Within r²SCAN+U, MgFeTiO4 (P4122) is found to have an E_f of -2.73 eV per atom.